Calculated properties

We ran r2SCAN+D3(BJ) on C16H6N4O4 in P21 and found that its longest center-to-vertex distance in the O coordination polyhedron is 1.227 Å. We ran DFT (PBEsol) on CrV2WN4 in P-6m2 (-3% uniaxial strain along [0001]) and found that its atomic volume is 8.6 Å³ per atom. When Ga₂ZnCu₂S₅ in Cm is calculated with r2SCAN meta-GGA (remark: doubtful: it includes the strain energy of another functional's geometry), the formation enthalpy is -0.76 eV per atom. When CoAu7 in I4/mmm is calculated with EAM (force field) (remark: not the ground state), the atomic volume is 16.2 Å³ per atom. When CoPtCu2Al4 in P4mm is calculated with r2SCAN meta-GGA (remark: doubtful: it relaxed to a cell whose proportions differ from the given one's by over 8%), the lowest zone-center optical phonon frequency (negative if imaginary) is 81.23 cm-1. When Mg₂CaS₃ in C2/m is calculated with HSE06 hybrid DFT, the K0 is 71 GPa. We ran EAM (force field) on Al₅Ni₄Pt in P4/m (-2% biaxial strain in the (001) plane) (remark: doubtful: it relaxed to a cell whose proportions differ from the given one's by over 8%) and found that its atomic volume is 13.5 Å³ per atom. When Al₇Ti in Fm3̄m is calculated with WC, the atomic volume is 16.0 Å³ per atom. We ran BEEF-vdW on ZnAl₂N in Cmcm (remark: doubtful: it includes the strain energy of another functional's geometry) and found that its formation enthalpy is -0.25 eV per atom. We ran optPBE-vdW on cubic CoGe (+0.75% biaxial strain in the (111) plane) and found that its atomic volume is 12.7 Å³ per atom. When ZnMg₂O₃ in I4/mmm (+0.5% biaxial strain in the (100) plane) is calculated with DFT (PBEsol), the c-axis lattice parameter is 12.74 Å, the density ρ is 4.694 g/cm³, the mean NN distance is 2.114 Å, the shortest Mg nearest-neighbour distance is 2.109 Å, the longest center-to-vertex distance in the Mg coordination polyhedron is 2.121 Å and the ε⊥ (normal to the (100) plane) is -0.286 %. We ran rev-vdW-DF2 on orpiment (As₂S₃) (-2% biaxial strain in the (010) plane) and found that its conduction-band effective mass is 1.35 m_e.